Computed values

| Compound | Symmetry | Functional | Electron effective mass [m_e] |
|---|---|---|---|
| ordered Sn0.5Ge0.5P | #160 | PBE+D3(BJ) | 0.32 |